First-principles data

With LDA, we obtain for MoSSe (Se-Mo-S upward) atop MoSSe (S-Mo-Se upward), AbA AbA stacked (under a vertical pressure of 8 GPa, sites lettered from the bottom, anions in capitals) (remark: not checked against measurements) a relative stacking enthalpy (AbA BcB set to zero) of 339.33 meV per unit cell and a d_int (distance between the layers' facing atomic planes) of 3.231 Å.